{"formula": "6H-ZnS (10-10) surface", "case": "t_film = 7.8 Å", "xc": "PBE", "average distance from each atom to its closest neighbor [Å]": 2.237, "distance between the top and bottom atomic planes of the slab [Å]": 7.167, "minimum atomic pair distance r_min [Å]": 2.097}
{"formula": "LiPO2H2", "sg": "C2/m, No. 12", "case": "nanosheet, 1L", "xc": "HSE06@PBE", "ionization potential (IP) [eV]": 7.49}
{"formula": "NbWS2Se2", "sg": "P3m1, No. 156", "case": "neutral selenium-on-sulfur antisite (Se_S) (next to 3 Nb), 24-atom simulation cell", "xc": "GFN1-xTB (tight binding)", "N(E) within ~0.4 eV of E_F [states/eV per atom]": 0.517}
{"formula": "Sn2PbSi", "sg": "P21/m", "case": "Ga substituting for Pb, 1 in 8", "xc": "PET-MAD-S 1.6 (machine-learned potential)", "substitutional energy [eV]": -0.42}